DFT results

Formula  Case  Functional  Remark  Cl IAO charge (ground state) [e]
GaN/SiO<sub>2</sub> heterostructure formed on the polar surfaces of GaN  added Cl atom (bonded to 1 O at 1.73 Å; 1.2 Å into the amorphous SiO2 from the interface at the Ga face (0001) of GaN) at a Ga dangling bond (backed by three N) with added Cl (charge +2; 0.1 Å into the amorphous SiO2 from the interface at the Ga face (0001) of GaN) in a stack  HSE06 hybrid DFT  one small model of the interface; the passivant doesn't stay bonded at the defect; the defect has rebonded away from its first site  0.47